Relaxed structures from a DFT study of Au on Al's site at the Sb core of the 90° Shockley partial in AlSb (F-43m)

They can include metastable forms and reference structures, such as a clean host or a free molecule. Learned potentials proposed many of the starting structures, and made any amorphous part.

The defect in the dipole's cell (Al287AuSb288), relaxed in r2SCAN:
576
Lattice="21.3824 -21.4636 0.0156 23.9224 21.4636 -0.0279 0 0 17.4789" pbc="T T T"
Sb 22.251 -18.332 0.011
Al 24.75 -17.425 0.011
Sb 17.075 -14.742 0.011
Al 19.606 -13.847 0.008
Sb 11.961 -11.172 0.024
Al 9.372 -6.665 0.017
Al 32.188 -6.747 0.003
Sb 32.187 -4.065 0.041
Sb 39.469 -4.132 -0.001
Sb 9.277 -3.984 0.017
Sb 24.772 -4.016 0.002
Al 4.17 -3.114 0.015
Al 27.295 -3.103 0.002
Sb 20.166 -0.466 -0.006
Al 1.229 0.459 0.024
Sb 23.032 3.127 -0.001
Sb 30.694 3.139 -0.01
Sb 38.587 3.089 0.021
Al 25.568 4.043 0.001
Al 41.112 4.041 -0.006
Al 18.134 4.079 0
Sb 18.209 6.732 0.01
Sb 25.691 6.719 0.006
Sb 33.33 6.655 0.042
Al 20.708 7.616 0.005
Al 28.227 7.607 0.014
Al 35.874 7.582 0.006
Sb 20.732 10.282 0.015
Sb 28.268 10.289 0.009
Al 15.731 11.108 0.045
Al 23.232 11.191 0.005
Al 30.801 11.181 0.02
Sb 23.189 13.867 0.004
Sb 30.772 13.868 0.001
Al 18.22 14.67 0.026
Al 25.699 14.765 -0.002
Sb 25.577 17.442 -0.014
Al 20.538 18.315 -0.008
Sb 3.782 -0.446 0.087
Al 8.66 0.443 0.057
Al 33.304 3.95 0.1
Sb 15.748 13.764 0.141
Al 34.709 -3.283 0.234
Al 15.1 0.668 0.307
Sb 35.249 -0.672 0.751
Al 12.731 0.665 1.398
Sb 37.894 -0.667 1.946
Sb 13.32 -3.891 2.016
Sb 11.941 3.175 2.047
Sb 30.836 -11.169 2.143
Al 28.414 -6.719 2.134
Al 13.261 -6.597 2.113
Sb 31.342 -0.497 2.145
Al 26.471 0.473 2.109
Al 7.07 4.086 2.133
Al 14.391 4.142 2.144
Al 9.482 7.643 2.105
Sb 18.487 -18.319 2.198
Al 21.002 -17.417 2.197
Sb 20.877 -14.744 2.189
Sb 28.372 -14.717 2.158
Al 15.758 -13.886 2.197
Al 23.391 -13.85 2.183
Sb 15.755 -11.183 2.186
Sb 23.353 -11.175 2.176
Al 33.359 -10.355 2.169
Al 18.297 -10.279 2.188
Al 25.863 -10.271 2.17
Al 10.698 -10.23 2.213
Sb 33.344 -7.708 2.197
Sb 18.338 -7.59 2.191
Sb 25.896 -7.599 2.163
Sb 10.708 -7.516 2.199
Al 20.883 -6.702 2.178
Sb 5.489 -3.99 2.209
Sb 21.007 -4.021 2.194
Sb 28.493 -4.04 2.176
Al 38.254 -3.312 2.209
Al 31.006 -3.177 2.223
Al 15.966 -3.073 2.152
Al 23.549 -3.11 2.182
Al 8.017 -3.04 2.24
Sb 16.546 -0.455 2.248
Sb 23.911 -0.443 2.165
Al 19.041 0.445 2.212
Al 5.101 0.466 2.247
Al 42.79 0.477 2.159
Sb 4.61 3.122 2.178
Sb 19.302 3.117 2.186
Sb 26.837 3.137 2.177
Al 37.182 3.896 2.204
Al 21.81 4.029 2.188
Al 29.414 4.013 2.198
Sb 37.137 6.616 2.184
Sb 21.932 6.703 2.19
Sb 29.506 6.7 2.196
Sb 14.459 6.783 2.18
Al 16.973 7.598 2.198
Al 24.443 7.619 2.191
Al 32.064 7.568 2.237
Sb 16.987 10.252 2.223
Sb 24.487 10.298 2.192
Sb 32.094 10.276 2.205
Al 19.479 11.156 2.203
Al 27.007 11.2 2.192
Sb 19.453 13.824 2.224
Sb 26.978 13.882 2.188
Al 21.936 14.743 2.2
Al 29.504 14.79 2.189
Sb 21.796 17.416 2.179
Al 24.284 18.333 2.171
Sb 23.929 21.005 2.172
Al 35.838 -6.865 2.334
Sb 34.535 3.037 2.335
Sb 35.79 -4.211 2.448
Sb 7.703 -0.366 2.404
Al 33.79 0.455 2.673
Sb 12.769 -0.404 3.932
Al 38.899 0.453 4.249
Al 29.587 -10.324 4.335
Sb 29.575 -7.67 4.331
Sb 14.506 -7.52 4.333
Al 24.654 -6.701 4.344
Al 12.159 -3.003 4.259
Sb 27.589 -0.452 4.331
Sb 41.486 -0.462 4.282
Al 30.097 0.459 4.275
Sb 15.563 3.1 4.302
Sb 8.247 3.258 4.348
Al 41.105 4.03 4.348
Al 10.743 4.122 4.258
Sb 10.725 6.777 4.279
Sb 22.256 -18.331 4.381
Al 24.756 -17.428 4.378
Sb 17.069 -14.755 4.376
Sb 24.633 -14.758 4.368
Al 19.601 -13.859 4.372
Al 27.133 -13.861 4.358
Sb 11.963 -11.184 4.389
Sb 19.57 -11.179 4.367
Sb 27.082 -11.195 4.353
Al 22.096 -10.286 4.36
Al 14.491 -10.23 4.362
Sb 22.134 -7.608 4.355
Al 32.098 -6.9 4.378
Al 17.071 -6.659 4.372
Al 9.453 -6.542 4.389
Sb 32.081 -4.263 4.39
Sb 39.476 -4.107 4.425
Sb 17.166 -3.971 4.386
Sb 24.776 -4.025 4.359
Sb 9.479 -3.81 4.391
Al 4.142 -3.129 4.383
Al 19.755 -3.107 4.373
Al 27.299 -3.126 4.357
Sb 3.777 -0.458 4.372
Sb 20.151 -0.447 4.446
Al 15.274 0.419 4.406
Al 1.25 0.465 4.357
Al 22.708 0.46 4.385
Sb 23.045 3.127 4.369
Sb 30.666 3.095 4.405
Sb 38.562 3.113 4.37
Al 18.063 4.003 4.364
Al 25.58 4.043 4.362
Sb 33.325 6.641 4.449
Sb 18.179 6.675 4.379
Sb 25.706 6.724 4.37
Al 13.221 7.638 4.358
Al 20.682 7.581 4.374
Al 28.241 7.625 4.375
Al 35.875 7.565 4.378
Sb 13.213 10.285 4.36
Sb 20.721 10.253 4.38
Sb 28.294 10.315 4.373
Al 15.732 11.103 4.41
Al 23.221 11.173 4.379
Al 30.831 11.227 4.38
Sb 23.183 13.849 4.386
Sb 30.839 13.934 4.367
Al 18.185 14.687 4.408
Al 25.689 14.753 4.374
Sb 25.557 17.427 4.359
Al 20.539 18.333 4.359
Al 33.291 3.934 4.521
Sb 15.714 13.751 4.479
Al 34.504 -3.314 4.627
Al 8.819 0.667 4.683
Sb 34.003 -0.69 5.158
Al 11.183 0.653 5.78
Sb 31.346 -0.683 6.328
Sb 11.916 3.163 6.425
Sb 15.772 -11.153 6.543
Sb 23.334 -11.19 6.549
Sb 30.833 -11.184 6.522
Al 18.312 -10.271 6.55
Al 25.843 -10.291 6.535
Sb 18.343 -7.591 6.54
Sb 25.855 -7.622 6.533
Al 28.368 -6.761 6.516
Al 20.881 -6.703 6.534
Al 13.259 -6.598 6.541
Sb 21.018 -4.028 6.541
Sb 13.311 -3.889 6.532
Al 23.559 -3.115 6.542
Sb 37.891 -0.519 6.484
Al 26.454 0.49 6.535
Al 42.769 0.459 6.472
Al 14.415 4.019 6.498
Al 21.797 4.014 6.549
Sb 14.45 6.681 6.511
Al 9.486 7.622 6.482
Al 29.494 14.762 6.548
Sb 21.792 17.425 6.55
Al 24.285 18.339 6.544
Sb 23.949 21.016 6.511
Sb 18.462 -18.335 6.564
Al 20.983 -17.432 6.564
Sb 20.862 -14.757 6.561
Sb 28.367 -14.718 6.559
Al 23.379 -13.866 6.554
Al 15.799 -13.842 6.561
Al 33.345 -10.339 6.562
Al 10.699 -10.236 6.574
Sb 33.324 -7.69 6.59
Sb 10.709 -7.523 6.569
Sb 28.436 -4.094 6.551
Sb 5.464 -4.025 6.558
Al 30.957 -3.319 6.575
Al 38.205 -3.203 6.587
Al 7.98 -3.066 6.557
Al 15.925 -3.041 6.595
Sb 23.932 -0.451 6.558
Sb 7.383 -0.445 6.649
Al 18.833 0.449 6.617
Al 4.893 0.455 6.597
Sb 4.603 3.13 6.552
Sb 19.275 3.105 6.554
Sb 26.819 3.151 6.555
Al 29.382 4.038 6.56
Al 37.277 4.013 6.592
Al 7.073 4.087 6.561
Sb 21.925 6.692 6.558
Sb 29.495 6.719 6.566
Sb 37.193 6.7 6.562
Al 16.948 7.572 6.562
Al 24.44 7.604 6.555
Al 32.046 7.598 6.605
Sb 16.974 10.235 6.589
Sb 24.484 10.282 6.56
Sb 32.088 10.297 6.573
Al 19.473 11.132 6.564
Al 27.003 11.183 6.558
Sb 19.431 13.797 6.581
Sb 26.971 13.862 6.555
Al 21.914 14.746 6.565
Al 35.829 -6.862 6.67
Sb 35.791 -4.208 6.745
Sb 34.74 3.082 6.712
Sb 16.222 -0.371 6.764
Al 35.461 0.49 7.042
Sb 11.148 -0.433 8.296
Al 11.797 -3.032 8.621
Al 39.138 0.433 8.621
Al 30.357 0.458 8.624
Al 10.751 4.096 8.623
Al 24.747 -17.432 8.749
Sb 24.636 -14.756 8.739
Al 19.601 -13.851 8.748
Al 27.124 -13.818 8.729
Sb 19.565 -11.17 8.742
Sb 27.091 -11.156 8.722
Al 14.501 -10.261 8.734
Al 22.093 -10.279 8.734
Al 29.604 -10.286 8.706
Sb 14.54 -7.567 8.704
Sb 22.108 -7.601 8.726
Sb 29.605 -7.619 8.698
Al 17.096 -6.692 8.733
Al 24.624 -6.695 8.707
Sb 17.224 -4.016 8.729
Sb 24.768 -4.016 8.73
Al 19.79 -3.128 8.733
Al 27.292 -3.1 8.72
Sb 20.166 -0.467 8.732
Sb 41.646 -0.474 8.693
Sb 27.76 -0.442 8.655
Al 22.692 0.461 8.72
Sb 8.305 3.12 8.715
Sb 23.031 3.126 8.738
Sb 30.697 3.118 8.719
Sb 15.639 3.253 8.726
Al 25.567 4.043 8.74
Al 41.109 4.036 8.736
Al 18.131 4.076 8.74
Sb 10.718 6.746 8.662
Sb 18.207 6.73 8.748
Sb 25.691 6.718 8.746
Al 13.235 7.558 8.693
Al 20.707 7.614 8.744
Al 35.873 7.58 8.746
Sb 13.241 10.197 8.678
Sb 28.269 10.288 8.749
Al 23.232 11.188 8.745
Sb 23.189 13.864 8.745
Sb 30.774 13.866 8.742
Al 25.698 14.765 8.739
Sb 25.577 17.441 8.728
Al 20.526 18.307 8.738
Sb 22.247 -18.337 8.75
Sb 17.071 -14.747 8.751
Sb 11.961 -11.173 8.764
Al 32.128 -6.794 8.789
Al 9.374 -6.667 8.758
Sb 32.171 -4.108 8.811
Sb 39.451 -4.139 8.752
Sb 9.277 -3.987 8.757
Al 4.171 -3.117 8.756
Sb 3.781 -0.45 8.828
Al 8.658 0.434 8.8
Al 1.227 0.455 8.764
Sb 38.585 3.08 8.764
Al 33.304 3.945 8.841
Sb 33.329 6.651 8.783
Al 28.226 7.607 8.753
Sb 20.731 10.28 8.753
Al 15.723 11.111 8.772
Al 30.802 11.18 8.76
Al 18.158 14.662 8.757
Sb 15.658 13.769 8.859
Al 34.688 -3.304 8.985
Al 15.1 0.666 9.048
Sb 35.232 -0.688 9.493
Al 12.733 0.661 10.139
Sb 37.876 -0.687 10.688
Al 28.328 -6.699 10.837
Sb 13.322 -3.891 10.756
Al 26.472 0.47 10.846
Sb 11.942 3.169 10.791
Al 9.479 7.621 10.845
Sb 18.488 -18.323 10.938
Al 21.002 -17.419 10.937
Sb 20.875 -14.747 10.93
Sb 28.366 -14.726 10.896
Al 15.756 -13.888 10.937
Al 23.39 -13.853 10.922
Sb 15.753 -11.184 10.927
Sb 23.348 -11.18 10.917
Sb 30.843 -11.194 10.875
Al 33.384 -10.432 10.872
Al 18.295 -10.279 10.93
Al 25.858 -10.275 10.91
Sb 33.278 -7.827 10.928
Sb 18.333 -7.591 10.935
Sb 25.833 -7.606 10.889
Sb 10.71 -7.517 10.94
Al 20.877 -6.702 10.923
Al 13.264 -6.597 10.854
Sb 5.49 -3.992 10.949
Sb 21.008 -4.022 10.932
Sb 28.463 -4.029 10.901
Al 15.969 -3.071 10.894
Al 23.551 -3.111 10.917
Sb 31.335 -0.508 10.88
Sb 23.911 -0.444 10.903
Al 42.787 0.473 10.898
Sb 4.606 3.118 10.917
Sb 19.301 3.116 10.926
Sb 26.838 3.135 10.913
Al 37.178 3.892 10.944
Al 21.81 4.028 10.928
Al 29.415 4.008 10.925
Al 7.067 4.078 10.872
Al 14.391 4.141 10.885
Sb 37.135 6.614 10.924
Sb 21.931 6.702 10.93
Sb 29.507 6.697 10.93
Sb 14.458 6.78 10.919
Al 16.969 7.601 10.933
Al 24.442 7.617 10.931
Sb 24.486 10.296 10.932
Sb 32.094 10.276 10.944
Al 19.472 11.155 10.938
Al 27.006 11.198 10.932
Sb 19.427 13.823 10.944
Sb 26.98 13.88 10.926
Al 21.917 14.741 10.93
Al 29.505 14.789 10.928
Sb 21.793 17.414 10.919
Al 24.282 18.332 10.911
Sb 23.928 21.005 10.913
Al 10.698 -10.23 10.953
Al 38.21 -3.336 10.96
Al 30.984 -3.196 10.997
Al 8.018 -3.041 10.981
Sb 16.549 -0.452 10.99
Al 19.044 0.444 10.952
Al 5.1 0.463 10.988
Al 32.063 7.568 10.976
Sb 16.979 10.255 10.953
Al 35.749 -6.903 11.098
Sb 7.702 -0.368 11.147
Sb 34.533 3.025 11.076
Sb 35.738 -4.244 11.207
Al 33.782 0.44 11.423
Sb 12.775 -0.404 12.673
Sb 29.558 -7.601 12.974
Al 12.162 -3.002 12.999
Sb 41.483 -0.463 13.022
Al 38.894 0.448 12.982
Al 30.093 0.47 13.003
Sb 15.56 3.107 13.049
Al 10.742 4.119 13.001
Sb 10.726 6.776 13.023
Sb 22.264 -18.323 13.121
Al 24.767 -17.417 13.119
Sb 17.07 -14.756 13.115
Sb 24.646 -14.742 13.107
Al 19.602 -13.858 13.113
Al 27.151 -13.839 13.096
Sb 11.963 -11.184 13.13
Sb 19.572 -11.179 13.108
Sb 27.117 -11.162 13.087
Al 22.099 -10.285 13.102
Al 29.642 -10.262 13.053
Al 14.49 -10.229 13.102
Sb 22.132 -7.607 13.102
Sb 14.508 -7.519 13.075
Al 17.073 -6.659 13.117
Al 24.652 -6.698 13.095
Al 9.453 -6.541 13.129
Sb 17.169 -3.971 13.127
Sb 24.77 -4.023 13.099
Sb 9.481 -3.809 13.131
Al 4.144 -3.128 13.122
Al 19.759 -3.107 13.114
Al 27.291 -3.121 13.097
Sb 3.777 -0.457 13.114
Sb 27.588 -0.448 13.07
Al 15.277 0.424 13.148
Al 1.253 0.47 13.096
Al 22.712 0.458 13.125
Sb 23.047 3.126 13.108
Sb 30.662 3.104 13.137
Sb 38.561 3.11 13.108
Sb 8.243 3.258 13.089
Al 18.061 4.006 13.103
Al 25.583 4.039 13.101
Al 41.105 4.029 13.086
Sb 18.174 6.679 13.117
Sb 25.706 6.721 13.109
Al 13.225 7.636 13.101
Al 20.679 7.582 13.113
Al 28.242 7.621 13.111
Al 35.874 7.566 13.117
Sb 13.215 10.279 13.102
Sb 20.715 10.254 13.118
Sb 28.294 10.312 13.111
Al 15.732 11.098 13.147
Al 23.217 11.172 13.117
Al 30.83 11.227 13.119
Sb 23.178 13.849 13.113
Sb 30.839 13.934 13.106
Al 18.176 14.681 13.137
Al 25.685 14.751 13.107
Sb 25.559 17.426 13.096
Al 20.532 18.331 13.095
Au 32.131 -6.932 13.151
Sb 31.969 -4.28 13.193
Sb 39.469 -4.113 13.16
Sb 20.154 -0.447 13.187
Sb 33.324 6.642 13.187
Sb 15.705 13.745 13.213
Al 33.288 3.934 13.256
Al 34.421 -3.381 13.389
Al 8.821 0.668 13.425
Sb 33.995 -0.719 13.904
Al 11.183 0.656 14.513
Sb 31.344 -0.615 15.081
Al 28.43 -6.73 15.229
Sb 37.896 -0.515 15.224
Al 42.772 0.464 15.208
Sb 11.918 3.166 15.169
Al 14.414 4.033 15.245
Al 9.494 7.658 15.215
Sb 23.952 21.02 15.249
Sb 18.466 -18.33 15.301
Al 20.989 -17.427 15.304
Sb 20.87 -14.75 15.3
Sb 28.377 -14.699 15.298
Al 23.388 -13.857 15.295
Al 15.799 -13.842 15.301
Sb 15.773 -11.153 15.283
Sb 23.352 -11.181 15.286
Sb 30.86 -11.14 15.25
Al 18.313 -10.27 15.291
Al 25.866 -10.278 15.272
Al 33.378 -10.293 15.302
Al 10.698 -10.235 15.313
Sb 33.418 -7.659 15.339
Sb 18.35 -7.59 15.284
Sb 25.898 -7.61 15.267
Sb 10.708 -7.522 15.309
Al 20.891 -6.703 15.285
Al 13.258 -6.598 15.281
Sb 28.427 -4.07 15.301
Sb 5.465 -4.024 15.298
Sb 21.021 -4.027 15.285
Sb 13.312 -3.889 15.272
Al 30.925 -3.228 15.328
Al 38.203 -3.199 15.32
Al 7.98 -3.062 15.296
Al 23.563 -3.116 15.288
Al 15.927 -3.04 15.334
Sb 23.935 -0.452 15.301
Al 4.894 0.462 15.337
Al 26.458 0.486 15.28
Sb 4.609 3.139 15.293
Sb 19.276 3.107 15.292
Sb 26.821 3.149 15.296
Al 21.799 4.015 15.288
Al 29.382 4.039 15.299
Al 37.273 4.012 15.327
Al 7.079 4.102 15.3
Sb 14.444 6.699 15.267
Sb 21.924 6.694 15.296
Sb 29.494 6.72 15.305
Sb 37.192 6.699 15.3
Al 16.948 7.575 15.303
Al 24.44 7.604 15.294
Al 32.046 7.599 15.343
Sb 16.972 10.235 15.331
Sb 24.482 10.283 15.298
Sb 32.087 10.297 15.312
Al 19.471 11.132 15.305
Al 27.002 11.181 15.296
Sb 19.441 13.798 15.308
Sb 26.968 13.862 15.29
Al 21.92 14.747 15.296
Al 29.491 14.763 15.285
Sb 21.796 17.426 15.282
Al 24.287 18.342 15.279
Sb 7.381 -0.441 15.389
Al 18.835 0.45 15.356
Sb 34.734 3.078 15.447
Al 35.902 -6.877 15.456
Sb 35.795 -4.219 15.48
Sb 16.224 -0.37 15.504
Al 35.462 0.486 15.77
Sb 11.149 -0.429 17.032
Al 29.622 -10.262 17.436
Sb 14.54 -7.567 17.443
Sb 29.661 -7.596 17.428
Al 11.798 -3.03 17.359
Sb 41.654 -0.467 17.43
Sb 27.763 -0.442 17.405
Al 39.148 0.445 17.354
Al 30.352 0.486 17.38
Al 10.753 4.114 17.36
Sb 10.717 6.769 17.399
Sb 24.643 -14.749 17.48
Al 27.132 -13.806 17.469
Sb 19.573 -11.166 17.48
Sb 27.108 -11.142 17.462
Al 14.501 -10.26 17.473
Al 22.103 -10.275 17.472
Sb 22.141 -7.597 17.469
Al 17.096 -6.693 17.472
Al 24.671 -6.696 17.459
Sb 17.225 -4.017 17.468
Al 19.79 -3.126 17.474
Al 22.693 0.462 17.461
Sb 8.309 3.131 17.454
Sb 15.642 3.255 17.466
Al 13.23 7.596 17.45
Sb 13.228 10.245 17.458
